| formula | space group | case | functional | remark | ¹¹B quadrupolar coupling constant C_Q [MHz] | site spin magnetisation (Voronoi-cell integration) [electrons] |
|---|---|---|---|---|---|---|
| Si2N2O | Cmc21 | B on Si's site next to N on O's site, charge +1, spin 1/2, about C1 symmetry, nucleus: B with 3 N at 1.47 to 1.48 Å, part of the defect, 3.42 Å from the atom with the most spin | r²SCAN on HSE06 geometries | - | 3.31 | 0.000 |
| h-BN | P63/mmc | C on N's site next to interstitial H, at the measured lattice, charge -1, spin 1/2, about C3v symmetry, nucleus: B with 3 N at 1.45 Å, 3.32 Å from the atom with the most spin, mean of 3 alike | r²SCAN on HSE06 geometries | this charge is never the stable one | 3.65 | 0.021 |